Computed values

We ran RPBE on CoAl (Pm-3m) (in biaxial tension in (100), equal strains in the plane, free along its normal) (remark: past the first instability in r2SCAN) and found that its mean in-plane Cauchy stress at a biaxial strain of 18% is 28.0 GPa, its mean in-plane Cauchy stress at a biaxial strain of 20% is 28.2 GPa, its mean in-plane Cauchy stress at a biaxial strain of 22% is 28.3 GPa, its mean in-plane Cauchy stress at a biaxial strain of 24% is 28.2 GPa, its mean in-plane Cauchy stress at a biaxial strain of 26% is 27.9 GPa and its mean in-plane Cauchy stress at a biaxial strain of 28% is 27.4 GPa.
When CdTe (F-43m) ((100) equi-biaxial tensile straining with free Poisson relaxation perpendicular to the plane) is calculated with DFT (PBEsol) (remark: past the first instability in r2SCAN), the mean in-plane Cauchy stress at a biaxial strain of 20% is 5.60 GPa, the mean in-plane Cauchy stress at a biaxial strain of 21% is 5.54 GPa and the mean in-plane Cauchy stress at a biaxial strain of 22% is -1.91 GPa.